DFT results

According to DFT-r2SCAN, orthorhombic CaNb2O4 (Pbcm) has an electronic permittivity by r2SCAN of 7.91.
According to DFT-r2SCAN, Ni3ZnB2 (C2/m) has a density of 7.93 g/cm³, an energy above competing phases of -14 meV/atom, a cohesive energy of 4.90 eV/atom and a states at Fermi level of 0.31 per eV per atom.
At the DFT-HSE06 level, La2Ti3O9 (C2/m) shows a calculated band gap of 3.58 eV.
At the r²SCAN+rVV10 level, cubic CaGdMg2 (Fm-3m) shows a shear modulus of 24 GPa and a Young's modulus of 58 GPa.
At the DFT-r2SCAN level, an O_i center in rhombohedral Ba2Pd5Au12 (R-3m) shows a binding energy of one added O atom of 0.70 eV, a volume that one added O atom takes up of 6.5 Å³ and a change of the cell's net moment with one O atom added of 0.00 μB.
At the DFT-r2SCAN level, Gd11Ni4In9 (Cmmm) shows a bulk modulus of 67 GPa.
At the DFT-r2SCAN level, Mg3WO6 (R-3) shows a bulk modulus of 149 GPa.
At the DFT-r2SCAN level, the (112) surface of MgCoGe2 (Cmcm) (no spin) shows a surface energy of 1.06 J/m2.
According to the study of adsorption in HSE06 (starting from r²SCAN's structures), the (0 0 1) surface of tetragonal Ti4NbC4 (I4/m) has an adsorption energy of H by HSE06 of -1.03 eV, an adsorption energy of N by HSE06 of -2.98 eV and an adsorption energy of H less that of N by HSE06 of 1.95 eV.
According to r²SCAN+rVV10, tetragonal Ba5Sr4Ca4 (I4/m) has a calculated band gap of 0.00 eV.
According to DFT-r2SCAN, tetragonal W3Si4 (I4mm) has a volume of 14.1 Å³/atom.
According to DFT-r2SCAN, the (0 0 1) surface of monoclinic Hf4NiGe4 (C2/m) (no spin) has a surface energy of 1.69 J/m2.
At the r²SCAN+D4 level, trigonal Er2CI2 (P-3m1) shows a volume of 26.4 Å³/atom.
At the r²SCAN+rVV10 level, monoclinic CsGaS3 (P2_1/c) shows a volume of 28.2 Å³/atom.
According to DFT-r2SCAN, the (112) surface of Ta4ZnB (P4/nbm) has a surface energy of 2.88 J/m2.
According to r²SCAN+rVV10, ZrReFe (Amm2) has a surface energy of the lowest termination of the easiest face of 2.46 J/m².
At the DFT-r2SCAN level, monoclinic Y5ThN6 (C2/m) shows a volume of 15.2 Å³/atom.
According to DFT-r2SCAN, CaZnGa3 (I4mm) has a bulk modulus of 64 GPa.
According to DFT-r2SCAN, Ag7ZnCr8Zr8S32 (Fmm2) has a bulk modulus of 79 GPa.
At the r²SCANh level, rhombohedral SrY2O (R-3m) shows a formation energy of -1.33 eV/atom.
According to DFT-r2SCAN, PbAl2S4 (Cccm) has a formation energy of -1.12 eV/atom.
According to the study of a defect (r²SCAN, against HSE06's band edges, with one trapped carrier's self-interaction removed), a Ba_Tm center in monoclinic Tm2S3 (P2_1/m) has a defect's formation energy in mid-gap, under the growth that favours it of 1.15 eV.
According to r²SCAN+rVV10, rhombohedral In3GaO6 (R-3) has a volume of 12.1 Å³/atom.
According to an optimally tuned hybrid, forsterite (Mg2SiO4) has a calculated band gap of 8.70 eV. As measured, it has a band gap of 8.8 eV (forsterite, 298 K, approximate value).